First-principles data

- single O vacancy near where Al<sub>2</sub>O<sub>3</sub> meets the In-terminated (001) face of InP, 0.1 Å into the amorphous Al2O3 from interface 1, the upper cation-terminated (001) face of InP against Al2O3, at a site bonded to 1 Al + 2 In: HSE06 hybrid DFT (remark: one site in one model; one charge is only metastable; includes a wider rearrangement of the stack; a charge may be bound only by the small cell; this method missed its lab check) vertical level above valence band of InP (charge -2 to -1) 1.72 eV, relaxation energy after the vertical transition (charge -2 to -1) 0.43 eV, mass-weighted displacement ΔQ between the charge states (-1/-2) 5.3 amu^½ Å